Simulation summary

crystal	system	functional	remark	result
an isolated pair of neutral He and O atoms	lowest electronic state found, relative to the separate atoms	scalar-relativistic CCSD(T)	not checked against measurements	energy relative to the separated atoms at R = 2 Å 0.133 eV; energy relative to the separated atoms at R = 2.2 Å 0.051 eV; energy relative to the separated atoms at R = 2.4 Å 0.017 eV
free pair of neutral aluminum and cesium atoms	lowest electronic state found, relative to the separate atoms	scalar-relativistic r2SCAN	not checked against measurements	energy relative to the separated atoms at R = 1.2 Å 70.84 eV; energy relative to the separated atoms at R = 1.3 Å 51.00 eV; energy relative to the separated atoms at R = 1.4 Å 36.49 eV; energy relative to the separated atoms at R = 1.5 Å 25.95 eV; energy relative to the separated atoms at R = 1.6 Å 18.37 eV; energy relative to the separated atoms at R = 1.8 Å 9.131 eV